Formula & Space group & Case & Theory & Result \\
\hline
P & - & sheet & r²SCAN & mean in-plane Young's modulus of the sheet 86.37 N/m \\
CsAlSeTe & Fmmm & - & PBE0@PBE & computed band gap 3.61 eV \\
orthorhombic PtIrSi2 & #31 & -1.5% axial strain in the [010] direction & PET-OMat-S (machine-learned potential) & volume 14.8 Å³ per atom \\
LiGaS2 & R3m & - & GGA-PBE & hole mass (harmonic mean over directions) 0.631 m_e; elastic constant C11 87.51 GPa; elastic constant C12 70.89 GPa; elastic constant C13 18.74 GPa; elastic constant C33 111.2 GPa \\
orthorhombic Sb2PClI2 & #26 & at the lattice parameters of Sb2AsClI2 & PBE+D3(BJ) & hole mass (harmonic mean over directions) 0.871 m_e \\
hexagonal ReMo3S8 & #187 & +2% equibiaxial strain in (0001), other strain components zero & PBE+D3(BJ) & net magnetic moment 0.04 μB per atom \\
triclinic Zr2N2O & #1 & -4.5% axial strain in the [001] direction & GGA-PBE & longest distance from Zr to its first shell of neighbours 2.507 Å; mean transverse strain 1.111 % \\
rhombohedral ZrCdH6 & #166 & - & GGA-PBEsol & formation energy 0.00 eV per atom \\